{"formula": "S segregated to the (21-31) twin boundary in hexagonal close-packed Ru", "case": "interstitial, 1.07 solute atoms per nm²", "xc": "DFT-r2SCAN", "closest S-Ru approach [angstrom]": 2.21, "net Bader charge of the S solute atom [e]": -0.57, "normal expansion relative to the clean grain boundary [angstrom]": 0.10}